Simulation summary

## Li2Al5H (R-3m)
r2SCAN meta-GGA results
phonon-limited resistivity at 300 K along the best direction: 5.69 μΩ cm
ratio of the highest to the lowest resistivity by direction: 10.07
phonon-limited resistivity at 77 K by Ziman's formula in r2SCAN: 0.73 μΩ cm
rise of the phonon-limited resistivity with temperature at 300 K in r2SCAN: 0.409 % per K
Drude lifetime of the electrons at 300 K in r2SCAN: 13.3 fs
plasma energy in r2SCAN: 6.73 eV

## orthorhombic Al4As2O9 (#55)
r²SCAN+rVV10 results
formation energy: -2.68 eV per atom